First-principles data

ωB97X-D3(BJ) predicts that gaseous CHF2Cl⁺ (doublet, cation of: chlorodifluoromethane) has a Hirshfeld charge on the C atom of 0.37 e, a Hirshfeld charge on the H atom of 0.16 e, a Hirshfeld charge on each F atom of 0.09 e, a Hirshfeld charge on the Cl atom of 0.29 e, a Hirshfeld spin population on the C atom of 0.00 and a Hirshfeld spin population on the H atom of 0.00.
harmonic transition-state theory on r²SCAN+rVV10//rev-vdW-DF2 predicts that Al(N(CH₃)₂)(Me-amd)* → Al(Me-amd)* + N(CH₃)₂* on the Al/Ir-terminated IrAl(110) surface (Me-amd: N,N'-dimethylacetamidinate) (remark: the same calculation in rev-vdW-DF2 missed its lab check on barriers) has a log10 of the forward rate constant in s⁻¹ (200 °C) of 2.1, a log10 of the forward rate constant in s⁻¹ (300 °C) of 4.1, a log10 of the forward rate constant in s⁻¹ (400 °C) of 5.5 and a log10 of the backward rate constant in s⁻¹ (300 °C, per site at unit coverages) of 6.0.